Computed values

At the transition-state theory on r2SCAN+rVV10 level, MoCl5 adsorbed on a full inhibitor layer of phenylphosphonic acid (bound by PhPO3H2 → PC6H6O3* + ½ H2; 4.5 per nm²), less one molecule per cell, on clean (100) surface of TiN (1.78 nm² surface unit cell) (remark: not checked against measurements; each molecule is taken to wait as the bound ion; the adsorbed precursor is ionized, so this holds only at about one per cell; with estimated vibrations) shows an Arrhenius E_a for molecular desorption at 400 °C of 2.02 eV, a log10 of the prefactor of molecular desorption in s⁻¹ at 400 °C of 16.8, a lg(k_des/s⁻¹), molecular desorption, T = 250 °C of -2.6, a lg(k_des/s⁻¹), molecular desorption, T = 400 °C of 1.7 and a lg(k_des/s⁻¹), molecular desorption, T = 550 °C of 4.5.
At the ωB97M-V//r2SCAN+rVV10 level, the reaction Hf(NMe2)4 → HfC8H24N4(H)* (in which the surface's O-H bond parts, with what it took from the surface in brackets; Hf(NMe2)4 = tetrakis(dimethylamido)hafnium) at a full inhibitor layer of pinacolborane (bound by HBpin + H* → BC6H12O2* + H2; 3.3 per nm²), less one molecule per cell, on a-HfO₂ with a surface OH coverage of 6.7 per nm² (1.19 nm² surface unit cell) (remark: not checked against measurements; one patch of a glass that a learned potential made) shows a reaction energy before product desorption, relative to the separated reactants of -0.71 eV.
At the transition-state theory on r2SCAN+rVV10 level, the reaction [C2H4S2]H* + HfCl4 → [C2H4S2]HfCl3* + HCl at a full inhibitor layer of 1,2-ethanedithiol (bound by ethanedithiol → C2H5S2* + ½ H2; 6.1 per nm²) on bare Cu(111) slab (at a gas pressure of 10 Pa, in a 1.48 nm² simulation cell) (remark: not checked against measurements; an unconfirmed saddle; the separated products may be too high; with estimated vibrations) shows a log10 of the site-normalised net rate (s⁻¹) at 150 °C, parallel reactions not considered of -2.1, a log10 of the site-normalised net rate (s⁻¹) at 250 °C, parallel reactions not considered of -1.7 and a log10 of the site-normalised net rate (s⁻¹) at 350 °C, parallel reactions not considered of -1.4.
According to r2SCAN+rVV10, the reaction O-H* + Ru(dmbd)(CO)3 → O-Ru(CO)3(dmbd·H)* (Ru(dmbd)(CO)3 = tricarbonyl(2,3-dimethylbutadiene)ruthenium) on Si(100)-(2×1), with one OH and one H on each dimer, and every OH on the same side of the row (1.18 nm² cell) (remark: not checked against measurements) has a reaction energy before product desorption, relative to the separated reactants of -0.48 eV.
According to rev-vdW-DF2//r2SCAN+rVV10, HfCl4 adsorbed on a full inhibitor layer of (dimethylamino)trimethylsilane (bound by SiMe3(NMe2) → SiC5H14N* + ½ H2; 1.9 per nm²) on bare c-TaN(100) (distorted) (1.54 nm² surface unit cell) (remark: not checked against measurements; its electronic state is in doubt; the ideal slab's distortion is peculiar to this cell) has an energy of molecular adsorption, with negative values meaning bound of -2.21 eV.
According to r2SCAN+rVV10, (tert-butylimido)tris(dimethylamido)tantalum adsorbed on a full inhibitor layer of aniline (bound by aniline → C6H6N* + ½ H2; 2.7 per nm²) on bare W(110) slab (1.48 nm² surface unit cell) (remark: not checked against measurements) has an energy of molecular adsorption, with negative values meaning bound of -1.02 eV.
According to optB88-vdW//r2SCAN+rVV10, the reaction O-[C10H23Si]* + HfCp(NMe2)3 → O-Hf(C5H5)(NMe2)2* + [C10H23Si]NMe2 (HfCp(NMe2)3 = (cyclopentadienyl)tris(dimethylamido)hafnium) at a full inhibitor layer of (dimethylamino)dimethyl(octyl)silane (bound by SiMe2(nOct)(NMe2) + H* → SiC10H23* + C2H7N; 2.8 per nm²) on a-SiO₂ with a surface OH coverage of 4.1 per nm² (1.45 nm² surface unit cell) (remark: not checked against measurements; a higher saddle may lie on the way; an unconfirmed saddle; one patch of a glass that a learned potential made; the slab has a lower form) has a transition-state level, with the zero of energy at the separated reactants of 2.34 eV and an activation barrier from the adsorbed state of 3.78 eV.
According to optB88-vdW//r2SCAN+rVV10, the reaction C5H13O3Si* + H2O → C5H14O3Si + OH* at a full inhibitor layer of trimethoxy(propyl)silane (bound by Si(nPr)(OMe)3 + H* → SiC5H13O2* + CH4O; 2.0 per nm²) on amorphous WO3 with 4.1 OH per nm² (a model of tungsten's native oxide) (1.46 nm² cell) (remark: r2SCAN+rVV10 missed its lab check on layers' densities and losses; a higher saddle may lie on the way; one patch of a glass that a learned potential made) has an activation barrier from the adsorbed state of 1.40 eV and a transition-state level, with the zero of energy at the separated reactants of 1.05 eV.
At the rev-vdW-DF2//r2SCAN+rVV10 level, the reaction O-H* + Ru(PhEt)(Et-chd) → O-Ru(PhEt)(Et-chd·H)* (Ru(PhEt)(Et-chd) = (1-ethyl-1,4-cyclohexadiene)(ethylbenzene)ruthenium) on native oxide of Co metal (wurtzite CoO(0001) model, 5.7 bridging OH groups per nm²) (1.40 nm² surface unit cell) (remark: r2SCAN+rVV10 missed its lab check on barriers; a lower path may exist; crowded by its periodic images; this method nearly closes the oxide's gap) shows an activation barrier from the adsorbed state of 1.19 eV and a transition-state level, with the zero of energy at the separated reactants of 0.37 eV.
At the transition-state theory on r2SCAN+rVV10 level, the reaction Ru(EtCp)* + H2 → RuH(EtCp)* + H* (with that H on an atom that held the fragment) on hydroxylated monoclinic ZrO2(-111), with 4.5 bridging OH per nm², carrying the product of O-H* + Ru(EtCp)(dmpd) → O-Ru(EtCp)* + Hdmpd (1.33 nm² cell, gas at 10 Pa) (remark: not checked against measurements; a barrierless path may exist; includes a rearrangement of the surface; the adsorbed and transition states count from slightly different forms of the surface; the reference surface relaxed to a lower form; the surface rearranged as it relaxed; with estimated vibrations) shows an Arrhenius activation energy referenced to the adsorbed state at 250 °C of 0.31 eV, a log₁₀ of the Arrhenius prefactor for the surface reaction starting from the adsorbed state, in s⁻¹, at 250 °C of 12.0, a log10 of the rate constant from the adsorbed state in s⁻¹ at 250 °C of 9.0 and a log10 of the forward rate per site in s⁻¹ at 250 °C, ignoring the reverse reaction of -0.3.
According to HSE06-D3(BJ)//r2SCAN+rVV10, the reaction C9H22NO3Si* → C9H20O3Si + NH2* at a full inhibitor layer of (3-aminopropyl)triethoxysilane (bound by APTES → SiC9H22NO3* + H*; 1.7 per nm²) on non-crystalline Si₃N₄ with 4.3 surface NH₂ and 4.3 surface NH per square nanometer (1.16 nm² surface unit cell) (remark: r2SCAN+rVV10 missed its lab check on layers' densities and losses; its edge-sharing tetrahedra may be unusually reactive; one patch of a glass that a learned potential made; the slab has a lower form) has an activation energy (E_act) of 2.94 eV, an energy change of reaction, with the products still adsorbed of 0.64 eV, an energy of reaction to the separated products of 1.89 eV and a gaseous product desorption energy of 1.25 eV.
According to transition-state theory on rev-vdW-DF2//r2SCAN+rVV10, the reaction C5H7O2* + H2O → Hacac + OH* at a full inhibitor layer of acetylacetone (enol) (bound by Hacac + OH* → C5H7O2* + H2O; 3.6 per nm²) on amorphous Al2O3 with 7.2 OH per nm² (1.11 nm² cell, gas at 10 Pa) (remark: r2SCAN+rVV10 missed its lab check on layers' densities and losses; one patch of a glass that a learned potential made; the loss may only thin the layer; the slab has a lower form; the top comes before the co-reactant splits) has a log10 of the site-normalised net rate (s⁻¹) at 150 °C, parallel reactions not considered of -5.5, a log10 of the site-normalised net rate (s⁻¹) at 250 °C, parallel reactions not considered of -4.1, a log10 of the site-normalised net rate (s⁻¹) at 350 °C, parallel reactions not considered of -3.2 and a log10 of the site-normalised net rate (s⁻¹) at 450 °C, parallel reactions not considered of -2.5.
According to r2SCAN+rVV10, tetrakis(dimethylamido)hafnium adsorbed on a full inhibitor layer of butanal (bound by butanal → C4H7O* + ½ H2; 5.4 per nm²), less one molecule per cell, on bare Pt(111) (1.67 nm² cell) (remark: not checked against measurements; the reference layer relaxed to a lower form) has an energy of molecular adsorption, with negative values meaning bound of -0.79 eV.
According to rev-vdW-DF2//r2SCAN+rVV10, the reaction Ru(cymene)(chd) → Ru(cymene)* + chd (Ru(cymene)(chd) = (1,3-cyclohexadiene)(p-cymene)ruthenium) on amorphous MoO₃ with 4.1 OH/nm² (model of the native oxide on Mo) (1.46 nm² surface unit cell) (remark: not checked against measurements; one patch of a glass that a learned potential made) has an overall reaction energy, separated reactants to separated products of -0.38 eV.
At the transition-state theory on optB88-vdW//r2SCAN+rVV10 level, the reaction C2H3O2* + H2O → AcOH + OH* at a full inhibitor layer of acetic acid (bound by AcOH + OH* → C2H3O2* + H2O; 3.8 per nm²) on disordered RuO2 layer on Ru(0001), with 3.8 OH per nm² (a model of ruthenium's native oxide) (1.57 nm² cell, gas at 10 Pa) (remark: r2SCAN+rVV10 missed its lab check on layers' densities and losses; a structure isn't fully relaxed; its electronic state is in doubt; one patch of a glass that a learned potential made; other bonds change too; with estimated vibrations) shows a log k_b (base 10, backward reaction, s⁻¹) at 250 °C of 12.2, an Arrhenius activation energy for desorption of the gaseous product at 250 °C of 0.94 eV and a common logarithm of k_des in s⁻¹ for the volatile product at 250 °C of 8.9.
According to transition-state theory on rev-vdW-DF2//r2SCAN+rVV10, bis(hexafluoroacetylacetonato)copper adsorbed on a full inhibitor layer of (dimethylamino)trimethylsilane (bound by SiMe3(NMe2) → SiC5H14N* + ½ H2; 1.9 per nm²) on bare Ru(0001) slab (at a gas pressure of 10 Pa, in a 1.57 nm² simulation cell) (remark: not checked against measurements; the adsorbed precursor is ionized, so this holds only at about one per cell; with estimated vibrations) has a log10 of the equilibrium fractional coverage by the intact molecule at 250 °C, ignoring reactions of -4.2.
According to r2SCAN+rVV10, GeCl4 adsorbed on 2×1 reconstruction of the Si₀.₅Ge₀.₅ (100) surface terminated with one chlorine per dimerized atom (1.22 nm² surface unit cell) (remark: one random arrangement of the alloy) has a change in surface dipole moment per simulation cell upon adsorption (positive when its positive end faces outward) of -0.03 e Å, a ΔE_ZPE of adsorption of 0.01 eV and a harmonic entropy change of adsorption, ΔS_ads(250 °C, 1 bar) of -149 J/(mol K).
At the transition-state theory on rev-vdW-DF2//r2SCAN+rVV10 level, bis(ethylcyclopentadienyl)ruthenium adsorbed on a full inhibitor layer of aniline (bound by aniline → C6H6N* + ½ H2; 4.3 per nm²) on clean (110) surface of NiAl (at a gas pressure of 10 Pa, in a 0.92 nm² simulation cell) (remark: not checked against measurements; with estimated vibrations) shows a log10 of the equilibrium fractional coverage by the intact molecule at 250 °C, ignoring reactions of -8.5.
According to transition-state theory on r2SCAN+rVV10, the reaction AlCl3 → AlCl* + Cl* + Cl* (in which further bonds part too) on bare Mo(110) slab (at a gas pressure of 10 Pa, in a 1.12 nm² simulation cell) (remark: this method missed its lab check on sticking probabilities; the saddle may be that of another motion; with estimated vibrations) has a log₁₀ of the Arrhenius prefactor for the surface reaction starting from the adsorbed state, in s⁻¹, at 250 °C of 12.4 and a log10 of the rate constant from the adsorbed state in s⁻¹ at 250 °C of 10.1.
At the transition-state theory on r2SCAN+rVV10 level, tricarbonyl(trimethylenemethane)ruthenium adsorbed on a full inhibitor layer of aniline (bound by aniline → aniline*; 1.3 per nm²), less one molecule per cell, on bare Ir(111) slab (at a gas pressure of 10 Pa, in a 1.59 nm² simulation cell) (remark: not checked against measurements; with estimated vibrations) shows a log10 of the equilibrium fractional coverage by the intact molecule at 250 °C, ignoring reactions of 0.0.
At the r2SCAN+rVV10 level, the reaction Ge-H* + SiCl4 → Ge-Cl* + SiHCl3 on dimerized Ge(100)-(2×1) surface saturated with one H atom per dimer atom (1.28 nm² surface unit cell) (remark: this method missed its lab check on barriers) shows an activation barrier from the adsorbed state of 1.49 eV and a transition-state level, with the zero of energy at the separated reactants of 1.16 eV.